Calculated properties

* AgAu$_4$SbSn$_2$ (space group Pmm2, no. 25): r2SCAN meta-GGA E$_{form}$ 0.04 eV per atom
* Ca$_2$MgGeN (space group P4/mmm, no. 123): optB86b-vdW E$_{form}$ -0.80 eV per atom
* strontium nickel oxide SrNi$_3$O$_4$ (space group Pm$\bar{3}$n, no. 223): r2SCAN meta-GGA E$_{form}$ -1.48 eV per atom
* V2InN (space group P63/mmc): DFT (PBEsol) E$_{form}$ -0.73 eV per atom
* hafnium aluminum nitride Hf$_7$AlN$_2$ (space group Fm$\bar{3}$m, no. 225): revTPSS (remark: doubtful: it includes the strain energy of another functional's geometry) E$_{form}$ -0.81 eV per atom
* Ir-Ni-Pd compound Ir$_4$Ni$_2$Pd$_3$ (space group Immm, no. 71): MACE-MPA-0 (machine-learned potential) E$_{form}$ 0.10 eV per atom
* AuMnS2 (space group C2/c): DFT (PBEsol) E$_{form}$ -0.40 eV per atom
* Ga$_4$AlB$_3$As$_8$ (space group Pmm2, no. 25): DFT (PBEsol) E$_{form}$ -0.06 eV per atom